Calculated properties

crystal	symmetry	case	method	⁶⁹Ga quadrupole coupling constant [MHz]	Voronoi spin population of the atom [electrons]
wurtzite GaN	P63mc	Mn on Ga's site next to S on N's site, charge 0, spin 5/2, about Cs symmetry, nucleus: Ga with 3 N at 1.91 to 1.92 Å and 1 S at 2.23 Å, 3.72 Å from the atom with the most spin, mean of 2 alike	r2SCAN on HSE06 geometries	33.2	0.008
beta-gallium oxide	-	nitrogen on the oxygen site adjacent to zinc on the gallium site, charge +3, spin 1/2, on the Ga site with 4 O at a mean 1.84 Å and the O site with 3 Ga at a mean 1.91 Å, about Cs symmetry, nucleus: Ga with 4 O at 1.78 to 1.97 Å, 2.64 Å from the atom with the most spin, mean of 2 alike	r2SCAN on HSE06 geometries	44.1	0.012